DFT results

When W2Pt [I4/mcm] is calculated with r²SCAN, the formation energy is 0.14 eV/atom.
When RbAlSe2 [R-3m] is calculated with r²SCAN, the formation energy is -1.15 eV/atom.